Computed values

Compound, Space group, Case, Method, Remark, Result
the reaction SiH4* + F* → SiH3* + HF* on Mo(110) precovered with 7.1 F per nm², -, 1.12 nm² cell, RPBE//rev-vdW-DF2, "not checked against measurements; the layer rearranges into a higher form than its reference, and a lower one may exist; an adsorbed state may be short-lived; it may split as it lands", reaction energy with each species adsorbed separately 0.68 eV
tetragonal tin monoxide, -, point defect Ta_Sn, DD-RSH-CAM, a further charge may be stable; a charge may not be stable; this method missed its lab check, highest stable charge state 2 e
amorphous InGaZnO₄ with a low mass density of 5.53 g cm⁻³, -, "O atom (bonded to 3 In; 3.28 Å from the defect) at an O vacancy (charge +2; the missing O was bonded to 3 In and 1 Ga; nearest metals In at 1.7 Å, Ga at 2.5 Å, In at 2.5 Å, In at 2.6 Å and Zn at 3.0 Å)", HSE06 on r2SCAN geometries, "such values missed their lab check; a learned potential made the glass; includes a lasting rearrangement of the glass; the sign means little, as η is near 1", ¹⁷O NMR quadrupolar coupling parameter C_Q 5.21 MHz
bare Ru(0001), -, "reaction HfCp2Cl2 → C10H9Cl2Hf* + H* (by C-H scission; HfCp2Cl2 = dichlorobis(cyclopentadienyl)hafnium) at a full inhibitor layer of bis(dimethylamino)dimethylsilane (bound by SiMe2(NMe2)2 → SiC6H17N2* + ½ H2; 1.9 per nm²), 1.57 nm² cell", rev-vdW-DF2//r2SCAN+rVV10, "not checked against measurements; an unconfirmed saddle; the inhibitors move aside, over an unknown barrier", "ΔE‡ relative to the separated reactants 1.10 eV; Ea from the adsorbed state 1.67 eV; ΔETS = ETS(with inhibitor) − ETS(without inhibitor), best site on each surface 2.71 eV"
anatase-type TiO₂ doped with 2 Ti-site Y and 2 O-site F per 8 formula units, -, "lowest-energy config. found, stress = 0, SG P1̄", r2SCAN+rVV10, not checked against measurements; the anatase cell is partly reconstructed, average bond length dav of Ti 1.903 Å; shortest bond distance involving titanium 1.838 Å; effective number of nearest neighbors around Ti 5.3; largest deviation of Ti from its ideal lattice site 0.63 Å; average bond length dav of Y 2.313 Å; shortest bond distance involving yttrium 2.205 Å
Ti(CH3)Cp adsorbed on N/Ti-terminated TiN(100), -, -, r2SCAN+rVV10//rev-vdW-DF2, the same calculation in rev-vdW-DF2 missed its lab check, formation energy w.r.t. Ti(s) + CH₄(g) + H₂(g) 5.08 eV
the reaction CH3NH* → CH3* + NH* on Si-terminated ZrSi2(021) (axes c < a < b), -, -, harmonic transition-state theory on RPBE//rev-vdW-DF2, -, "base-10 logarithm of the forward reaction rate constant in s⁻¹ at 200 °C -10.9; base-10 logarithm of the forward reaction rate constant in s⁻¹ at 300 °C -6.6; base-10 logarithm of the forward reaction rate constant in s⁻¹ at 400 °C -3.6; log₁₀(k_−1/s⁻¹), reverse step, per site with θ = 1 for each reacting adsorbate, T = 300 °C -13.1"
the aqueous reaction CH3C(O)OOH + [Si(OH)(BH3)(SiH3)2]⁻ → CH3COOH + [Si(OH)(BH3)(SiH3)(OSiH3)]⁻, -, "undissociated molecules at 1 mol/L in pure water, no explicit solvent", PBE0-D3(BJ)/SMD//B3LYP-D4, checked against only a few measurements, change in Gibbs energy on reaction at 25 °C -494.9 kJ mol⁻¹
iridium, "Fm3̄m, #225", "freestanding 0.67 nm (111) film, 3 layers of atoms, upper face decorated with ordered nitrogen adatoms at an areal density of 7.8 nm⁻²", PBEsol + non-self-consistent spin-orbit coupling on rescaled r2SCAN geometries, -, density of states at the Fermi energy per conductor atom 1.05 states/(eV atom)
gaseous TiCl4(PH3)⁻, -, "doublet, anion of: tetrachloro(phosphine)titanium", ωB97X-D3(BJ), -, Hirshfeld spin population (Nα − Nβ) of the phosphine moiety 0.02
gas-phase reaction Si(OCH3)3(CH2CH2CH3) + SiH(OSiH3)3 → Si(OCH3)2(CH2CH2CH3)(Si(OSiH3)3) + CH3OH, -, second reactant: a molecular model of a hydride; surface modeled: silica, PBE0-D3(BJ)//ωB97X-D3(BJ), not checked against measurements, enthalpy change from reactants to products at 298 K 115.6 kJ mol⁻¹
wurtzite ZnO with Ca on 41.7% of the cation sites, -, "stress-free, one quasi-random Zn28Ca20O48 cell", r2SCAN, not checked against measurements, square of the thickness-mode electromechanical coupling factor kt 34.4 %
monoclinic zirconia, "P2₁/c, #14", "O vacancy, O_3c site, defect charge +2, N_def = 1×10²⁰ cm⁻³, scattering by carriers omitted, directional average", HSE06 (partly with r2SCAN force constants) + T-matrix and Boltzmann transport, the same calculation in r2SCAN missed its lab check on dopants that give free carriers; the defect's scattering is probably a little low; the host's anharmonic force constants fit less well than usual; a lower structure may have been missed; this charge state may not be the stable one, "lattice thermal conductivity suppression (1 − κL/κL,0) at 300 K 14 %; 300 K thermal resistivity rise due to defects 15 m K/kW"
gas-phase dissociative electron attachment e⁻ + BMe2I → BMeI⁻ + CH3, -, -, CCSD(T)//ωB97X-D3(BJ), not checked against measurements, reaction threshold energy from thermochemistry at 0 K 3.27 eV
O interstitial in amorphous In-Ga-O (In:Ga = 2:1), -, "peroxide site, distances for charge 0: r(In–O_a) = 2.15, 2.15 Å, r(Ga–O_b) = 1.93 Å, r(In–O_b) = 2.30 Å", HISS, "a learned potential made the glass; not checked against measurements, and a related check on crystals missed; a single hole may be bound too weakly; one site in one model", effective U of the defect -1.33 eV
"In-Ga-Zn oxide (amorphous, 3:1:2 metal atomic ratio)", -, "O atom (bonded to 1 In and 3 Zn; 3.89 Å from the defect) at an O vacancy holding one H (charge +1; as H on metal; the missing O was bonded to 2 In and 1 Ga; nearest metals Ga at 1.8 Å, In at 2.2 Å, In at 2.4 Å, Ga at 3.4 Å and Zn at 3.5 Å)", r2SCAN, "not checked against measurements; a learned potential made the glass; without the cell's charged background, about 0.2 eV higher per unit of positive charge; with the core hole its sign may differ", "O 1s XPS binding energy shift (initial-state approximation) referenced to the mean of all O sites in the defect-free film 0.36 eV; O 1s BE shift (initial state only, same atom, defective minus pristine) 0.21 eV"